DFT results

According to DFT-r2SCAN, the 24 In atoms in amorphous In-Ga oxide (In:Ga = 1:2) (defect-free, quenched sample 3) (remark: not checked against measurements; a learned potential made the glass) has a site-to-site standard deviation of the initial-state indium 1s core-level shift of 0.27 eV, an initial-state min(EB) − ⟨EB⟩ for In 1s of -0.65 eV and a largest positive deviation of the initial-state In 1s core-electron binding energy (CEBE) from its mean over the atoms of 0.40 eV.